Computed values

At the hybrid DFT (HSE06) level, O vacancy with added H near the amorphous Al2O3/amorphous SiO2 interface (5.2 Å into the a-Al2O3 from interface 1) (remark: one site in one model; the passivant doesn't stay bonded at the defect; includes a wider rearrangement of the stack; its depth differs with its charge; this method missed its lab check) shows a Fermi level above the amorphous Al2O3 VBM at which charge states +3 and +1 have equal formation energy of 3.64 eV.